Calculated properties

Q: What does HSE give for the (100) surface of Ca$_{2}$AsH [P4/nmm, #129] (10.9 Å film)?
A: The VBM depth below vacuum is 3.2 eV.

Q: What does HSE12 give for the (11$\bar{2}$0) surface of BeHgS$_{2}$ [R3m, #160] (3.7 Å film)?
A: The VBM depth below vacuum is 7.1 eV.

Q: What does HSEsol+SOC give for the (010) surface of Cs$_{2}$OsO$_{2}$F$_{4}$ [C2/m, #12] (6.3 Å film)?
A: The VBM depth below vacuum is 6.0 eV.

Q: What does rVV10 give for a freestanding sheet of At$_{2}$Br [C2, #5] (1 layer)?
A: The VBM depth below vacuum is 5.8 eV.

Task: estimate the TM result for a freestanding sheet of ordered Sn$_{0.5}$Ge$_{0.5}$SSe [Cm, #8] (2 layers) (remark: doubtful).
Answer: VBM depth below vacuum 5.7 eV

Q: What does HLE16 give for the (010) surface of Ba2SiO4 [P21/m] (5.7 Å film)?
A: The VBM depth below vacuum is 5.6 eV.

Q: What does r²SCAN give for the (10$\bar{1}$1) surface of BaCa$_{2}$P$_{2}$ [P$\bar{3}$m1, #164] (3.6 Å film)?
A: The VBM depth below vacuum is 3.3 eV.

Q: What does r²SCAN give for the (11-20) surface of RbLiSnF6 [P312] (10.8 Å film)?
A: The VBM depth below vacuum is 7.1 eV.

Q: What does r²SCAN give for the (010) surface of BeZnSe2 [Pmc21] (13.2 Å film)?
A: The VBM depth below vacuum is 5.9 eV.

Task: estimate the HISS result for the (10$\bar{1}$0) surface of Na$_{3}$Ba$_{3}$PBi$_{2}$ [P$\bar{6}$2m, #189] (21.7 Å film).
Answer: VBM depth below vacuum 3.2 eV

Task: estimate the GGA-PBEsol result for the (11-20) surface of BaTa2O6 [P-31m] (8.0 Å film).
Answer: VBM depth below vacuum 7.4 eV

Task: estimate the r²SCAN result for the (110) surface of BeSiSb$_{2}$ [I$\bar{4}$2d, #122] (8.2 Å film).
Answer: VBM depth below vacuum 4.9 eV